Crystal, Symmetry, System, Method, Remark, Defect formation energy [eV]
V8GaC4, P-1, "neutral C vacancy (site 1 of 2), 26-atom cell, from the pure elements", LDA, doubtful: it includes the strain energy of another functional's geometry, 2.79